Compound & Space group & Case & Method & Remark & Initial-state term of ΔEB(Be 1s) (reference: Be on the Si site, defect charge -2) [eV] & Final-state contribution to the Be 1s core-level shift relative to Be on the Si site in charge state -2 [eV] \\
\hline
4H-SiC & P63mc, #186 & Cl_{C}-Be_{Si} associate, 4H polytype, charge -1, on the Si site with 4 C at 1.88 to 1.89 Å and the C site with 4 Si at 1.88 to 1.90 Å, atom: Be with 3 C at 1.81 Å and 1 Cl at 2.22 Å, part of the defect & r²SCAN ΔSCF & such values missed their lab check, which had only other elements; functionals differ on Be's initial-state shifts & 0.92 & 0.25 \\